{"formula": "CaO", "sg": "I4/mmm", "case": "neutral missing O atom, biaxially strained by +3% in the (001) plane, cell of 32 atoms", "xc": "HSE06@PBE", "calculated largest energy gap near the Fermi level [eV]": 3.465, "calculated highest occupied to lowest unoccupied eigenvalue gap [eV]": 1.670, "measured": "undoped CaO (Fm-3m): band gap = 6.9 eV (direct, optical)"}
{"formula": "WSeTe", "case": "neutral missing Te atom in a sheet, pure-element reservoirs, 36-atom supercell", "xc": "GGA-PBE", "remark": "doubtful", "E_form [eV]": 1.9}
{"formula": "Sb₂Se₃", "sg": "Pnma", "xc": "HSE03", "calculated band gap Eg [eV]": 1.1, "measured": "band gap = 1.2 eV (orthorhombic, 0 K, approximate)"}
{"formula": "CdHgSeTe", "sg": "R3m", "case": "(11-20) surface, 4.5 Å film", "xc": "PET-OMat-S (machine-learned potential)", "γ_surf [J m-2]": 0.1}
{"formula": "Au", "xc": "r²SCAN", "DOS within ~0.2 eV of EF [states/eV per atom]": 0.271, "mean Fermi velocity ⟨vF⟩ [10⁵ m/s]": 14.23}
{"formula": "Ti₅NbN₆", "sg": "C2/m", "case": "(1 0 0) surface, 13.5 Å slab", "xc": "PET-MAD-S 1.6 (machine-learned potential)", "γ_surf [J m-2]": 2.9}
{"formula": "PbTiO₃", "sg": "P4mm", "case": "neutral missing Pb atom, pure-element reservoirs, 30-atom supercell", "xc": "GGA-PBE", "remark": "doubtful: it includes the strain energy of another functional's geometry", "E_form [eV]": 3.6}
{"formula": "ZnIn₂S₄", "case": "neutral missing S atom (next to 3 In and 1 Zn) in a sheet, periodic cell with 28 atoms", "xc": "GGA-PBE", "remark": "doubtful", "ionisation energy [eV]": 6.2}
{"formula": "AlCo₃", "sg": "Pm3̄m", "xc": "optB88-vdW", "incompressibility [GPa]": 188}
{"formula": "CdSnSb₂", "sg": "R3m", "case": "(112̄0) surface, 4.6 Å slab", "xc": "GGA-PBEsol", "γ_surf [J m-2]": 0.3}
{"formula": "SnZnSe2", "sg": "R3m", "xc": "PBE+D3(BJ)", "enthalpy of formation [eV atom⁻¹]": -0.4}
{"formula": "In₂Ga₃PAs₄", "sg": "R3m", "case": "(112̄0) surface, 4.1 Å slab", "xc": "GGA-PBEsol", "γ_surf [J m-2]": 0.5}
{"formula": "TaVNbWO8", "sg": "Imm2", "case": "(010) surface, 10.2 Å film", "xc": "r²SCAN", "remark": "doubtful: the cell isn't fully relaxed", "γ_surf [J m-2]": 1.2}
{"formula": "WMoO₄", "sg": "Cm", "case": "2D sheet, 3 layers thick", "xc": "PBE+D3(BJ)", "electron affinity χ [eV]": 5.4}
{"formula": "Sc₂GaAl₃N₆", "sg": "Cm", "case": "neutral missing N atom (next to 1 Al, 1 Ga and 2 Sc), periodic cell with 36 atoms", "xc": "GGA-PBEsol", "total magnetization of the cell [Bohr magnetons]": 1, "maximum atom-resolved spin moment [Bohr magnetons]": 0.074}
{"formula": "Ti₅Ga₄", "sg": "P6₃/mcm", "case": "Ge on the Ga site (9-fold site), sublattice concentration 1/16", "xc": "GGA-PBEsol", "DOS within ~0.4 eV of EF [states/eV per atom]": 1.021}